Calculated properties

Y$_8$RhZn$_2$ (C2/m) | r²SCAN | B 53.0 GPa
C$_9$H$_9$Cl$_3$ (P$\bar{1}$) | HSE06 | calculated band gap 4.9 eV
TlYSe$_2$ (R$\bar{3}$m) | r2SCAN+rVV10 | hole eff. mass (ab plane) 0.44 mₑ | hole effective mass along c 0.17 mₑ
Li2CdSiO4 (Pnma) | r²SCAN | C$_{11}$ 108 GPa | C$_{12}$ 82.1 GPa | C$_{13}$ 42.1 GPa | C$_{22}$ 203 GPa | C$_{23}$ 79.7 GPa | C$_{33}$ 147 GPa
YTi$_2$Pt$_2$In$_3$ (Amm2) | r²SCAN | plasma frequency 3.16 eV | Fermi-surface rms average of v$_F$ 4.50 ×10⁵ m/s | ρ·λ 23.7 ×10⁻¹⁶ Ω m² | lowest free-carrier plasma energy 1.89 eV | maximum plasma energy ħω_p 4.78 eV | product of resistivity and electron mean free path along the most favourable axis 11.3 ×10⁻¹⁶ Ω m²
K$_2$CeBr$_4$F$_2$ (C2/m) | r2SCAN+rVV10 | cell volume per atom 28 Å³ per atom
ZnMo$_2$O$_7$ (P2$_1$) | r²SCAN | pressure derivative of the band gap -340 meV/GPa | calculated derivative of the band gap with respect to ln V 1.89 eV | calculated slope of the minimum direct gap vs. ln(V/V$_0$) 1.42 eV | B 5.6 GPa
NaNi(NO$_3$)$_2$ (R$\bar{3}$) | r2SCAN+U | Ni magnetic moment 1.60 μ_B | N magnetic moment -0.14 μ_B
Ga$_3$AsS$_3$ (Cm) | r²SCAN | pressure derivative of the band gap 107 meV/GPa | calculated derivative of the band gap with respect to ln V -4.73 eV | B 44.2 GPa
Tl$_2$CuUBr$_8$ (P2/m) | r2SCAN+U | Cu–Br nearest-neighbor distance 2.27 Å | U–Br nearest-neighbor distance 2.71 Å | Tl–Br nearest-neighbor distance 3.23 Å
SrRuZnGa2 (P4/mmm) | r²SCAN | main component V$_{zz}$ of the EFG tensor at Sr 0.55 ×10²¹ V/m² | Sr quadrupolar asymmetry parameter η$_Q$ 0.00 | size of the Sr NMR quadrupolar coupling C$_Q$ 4.04 MHz | maximum strontium nuclear quadrupole resonance (NQR) frequency 0.674 MHz | main component V$_{zz}$ of the EFG tensor at Ru -0.89 ×10²¹ V/m² | Ru quadrupolar asymmetry parameter η$_Q$ 0.00
MnCoNiZn (F$\bar{4}$3m) | r²SCAN | mean net atomic charge of Mn from Bader analysis 0.55 e | mean net atomic charge of Co from Bader analysis -0.24 e | mean net atomic charge of Ni from Bader analysis -0.45 e | mean net atomic charge of Zn from Bader analysis 0.13 e